Calculated properties

formula & space group & system & method & remark & ⁹¹Zr Fermi contact term A$_{iso}$ [MHz] \\
\hline
monoclinic ZrO$_{2}$ & P2$_{1}$/c & Ge$_{Zr}$–N$_{O}$ center, charge 0, spin 1/2, on the O site with 3 Zr at a mean 2.09 Å, about C1 symmetry, nucleus: Zr with 6 O at 2.05 to 2.31 Å and 1 N at 2.25 Å, 2.25 Å from the atom with the most spin & PBEsol on HSE06 geometries & this charge is never the stable one; the isotropic part is numerically unsure by about 3 MHz; the isotropic part lacks core polarization & 12.1 \\